Computed values

1. RaSnO3 (space group Pm-3m): HSE06 with spin-orbit coupling linear-in-k spin-splitting parameter of the conduction band edge from HSE06 0.00 eV Å, Rashba-like share of the spin pattern at the bottom of the conduction band (HSE06 hybrid functional) 0.00 %, valley splitting at the valence band maximum (HSE06) 0.000 meV, difference between the minimum direct gap and the fundamental gap (HSE06+SOC) 0.00 eV